First-principles data

TaTe2, sheet
functional: r²SCAN
remark: doubtful
density of states within about 0.2 eV of the Fermi energy: 0.619 states/eV per atom

TiAs in P6_3/mmc, No. 194, +2% (0001) biaxial strain, out-of-plane dimension fixed
functional: LDA
density of states within about 0.2 eV of the Fermi energy: 0.519 states/eV per atom